## SiH4 on an initially clean (100) surface of TaC, molecularly adsorbed at 0.78 per nm²
r²SCAN+rVV10 results
shortest bond from adsorbate H to surface Ta: 1.97 Å
shortest bond from adsorbate Si to surface C: 1.82 Å
largest change in Si-H bond length on adsorption: 0.242 Å